ordered WSe$_{0.5}$Te$_{1.5}$ [P3m1] (under 4.5 GPa) was studied in r²SCAN+D3(BJ), where its volume equals 22.3 Å3/atom. Pt2CuAl [I-4m2] (on the lattice of Ag2CuAl) was studied in PBEsol, where its electronic DOS in a window of about ±0.2 eV centered on the Fermi energy equals 0.391 states/eV per atom, its mean Fermi velocity ⟨v$_{F}$⟩ equals 6.523 10⁵ m/s, its ħω_p,c equals 7.133 eV, its direction-averaged ρλ equals 11.02 10⁻¹⁶ Ω m², its in-plane ρλ product equals 15.90 10⁻¹⁶ Ω m² and its out-of-plane (c-axis) ρλ product equals 6.824 10⁻¹⁶ Ω m².